formula	theory	remark	log10 of the desorption rate constant in s⁻¹ at 200 °C	log10 of the desorption rate constant in s⁻¹ at 300 °C	log10 of the desorption rate constant in s⁻¹ at 400 °C
Al(CH3)2I* on Mo(111)	detailed balance with unit sticking on optB88-vdW//rev-vdW-DF2	the same calculation in rev-vdW-DF2 missed its lab check on binding energies; some starts fell apart, so it may be short-lived	-16.9	-10.7	-6.4